Calculated properties

compound; space group; theory; decrease in HSE06 E_g on switching to the FM configuration [eV]; FM-state bandgap (HSE06) [eV]
Cs2MgCrF6; P4/mmm; HSE; 0.88; 3.17
K2MnCl6 (potassium hexachloromanganate(IV)); Fm-3m; HSE; 0.22; 1.78
BaMn2F6; C2/m; HSE; 0.26; 4.56
K3FeF6; R-3; HSE; 0.10; 5.34